Simulation summary

- orthorhombic (Pca2_1) Hf0.5Zr0.5O2(001) ferroelectric capacitor with Pt(110) electrodes at zero bias, 8 cation planes thick, ordered alloy, fcc Pt strained to fit the film, abrupt single-domain model, polarization counted from cubic fluorite: LDA on r2SCAN+rVV10 geometries (remark: the same calculation in HSE06 missed its lab check; the electrode is strained by up to 5.7%; an electrode reconstructed) p-type SBH (polarization into the interface) 1.09 eV